Computed values

compound, space group, functional, remark, energy of formation [eV per atom]
Sr2Al2Si2P5N, P1, DFT-r2SCAN, -, -0.82
orthorhombic SrLaLiSSe2, #63, SOGGA, doubtful: it includes the strain energy of another functional's geometry, -1.81
ZrAgAl2, P4/mmm, SCAN, doubtful: it includes the strain energy of another functional's geometry, -0.45
monoclinic Sc6Bi2PS3, #12, DFT (LDA), -, -1.51
tetragonal CsBaCl3, #127, DFT (LDA), doubtful: it includes the strain energy of another functional's geometry, -2.43
trigonal Co2Si3, #164, DFT (LDA), -, -0.62
monoclinic ordered Cd0.5Hg0.5S0.5Te0.5, #6, PET-OMat-S (machine-learned potential), -, -0.32
tetragonal Ti3Mo2Zn, #123, DFT (LDA), -, -0.17